Computed values

Within DFT-r2SCAN, Ti3AgC [Pm-3m] is found to have a colour CIELAB (L*) of 80, a colour CIELAB (a*) of 0.00, a colour CIELAB (b*) of 2 and a colour CIELAB (C*) of 2.
Within DFT-r2SCAN, Sc₂CuZn [P4/mmm, no. 123] is found to have a colour CIELAB (L*) of 70, a colour CIELAB (a*) of 4, a colour CIELAB (b*) of 0.00 and a colour CIELAB (C*) of 4.
YbCo4P12 [Im-3] was studied in DFT-r2SCAN, where its colour CIELAB (L*) equals 72, its colour CIELAB (a*) equals -1, its colour CIELAB (b*) equals -6 and its colour CIELAB (C*) equals 6.
Within DFT-r2SCAN, Ni₇Ir₃Si₄ [C2/m, no. 12] is found to have a colour CIELAB (L*) of 80, a colour CIELAB (a*) of 0.00, a colour CIELAB (b*) of 5 and a colour CIELAB (C*) of 5.